{"formula": "In31RuTe16Se32(001) slab", "sg": "#8", "xc": "r²SCAN+rVV10", "surface formation energy [J m⁻²]": 0.46}
{"formula": "Ag16Ga9B7Se32", "sg": "I-4", "case": "no spin", "xc": "hybrid DFT (HSE06)", "calculated energy gap [eV]": 1.82}
{"formula": "S8O", "sg": "#29", "xc": "r²SCAN+D4", "crystal lattice energy [kJ mol⁻¹]": 111.8}
{"formula": "YNiB4(111) slab", "sg": "#139", "xc": "DFT (r2SCAN)", "remark": "on (111), next to B, Ni and Y", "r2SCAN final-state (FS) energy of H2 split into neighbouring adsorbates [eV]": -1.30}
{"formula": "YbCoB5O10", "sg": "#14", "xc": "r²SCAN+U", "calculated energy gap [eV]": 0.46}
{"formula": "Mg5Au4Ge", "sg": "P4/mmm", "case": "(105) surface", "xc": "DFT (r2SCAN)", "workfunction [eV]": 4.10}
{"formula": "Mg8Cd8O15Se", "sg": "#1", "xc": "r²SCANh", "heat of formation [eV per atom]": -1.93}
{"formula": "U8PtSb8Te7", "sg": "#107", "xc": "r²SCAN+rVV10", "calculated energy gap [eV]": 0.00}
{"formula": "YGe3", "sg": "Cmcm", "xc": "DFT (PBEsol)", "bulk elastic modulus [GPa]": 83}
{"formula": "Pb8Ge7VF48", "sg": "#2", "xc": "DFT (r2SCAN)", "density [g/cc]": 5.73, "decomposition energy (negative if stable) [meV per atom]": 5, "cohesion energy [eV per atom]": 4.22}
{"formula": "CsErCdTe3", "sg": "#63", "xc": "HSE06+D3", "remark": "4f levels left out", "calculated smallest valence-to-conduction band separation at the same k-point [eV]": 2.18, "bandgap calculated with spin–orbit coupling (SOC) [eV]": 1.81}
{"formula": "W24Mo7Sn", "sg": "Fm-3m", "case": "(311) surface", "xc": "DFT (PBEsol)", "surface formation energy [J m⁻²]": 3.64}